Calculated properties

Task: estimate the r2SCAN result for He trapped at a vacancy of Ti in Ti5Si3 (P63/mcm) (the lowest of the inequivalent Ti sites, He next to 8 Ti and 6 Si).
Answer: energy quantum of the softest of the three localised helium vibrations with the host held fixed 45 meV, energy quantum of the second-highest of the three localised helium vibrations with the host held fixed 65 meV and energy of the highest of the three local vibrational modes of He in a frozen host lattice 65 meV

Q: What does r2SCAN give for He bound to the Si vacancy in Ni3Si (Pm-3m, cubic) (He adjacent to 12 Ni)?
A: The energy quantum of the softest of the three localised helium vibrations with the host held fixed is 49 meV, the energy quantum of the second-highest of the three localised helium vibrations with the host held fixed is 49 meV and the energy of the highest of the three local vibrational modes of He in a frozen host lattice is 49 meV.